Simulation summary

formula & space group & system & functional & lattice parameter along the a axis [Å] & unit-cell parameter c [Å] & ⟨d⟩ from the doped site to its 9 NNs [Å] & per-atom volume change ΔV/V$_{0}$ [%] \\
\hline
Li$_{3}$Sb & P6$_{3}$/mmc & Mg at the Li position (9-fold site), 1.85% Mg-doped & DFT-LDA & 4.567 & 8.108 & 2.960 & -0.001 \\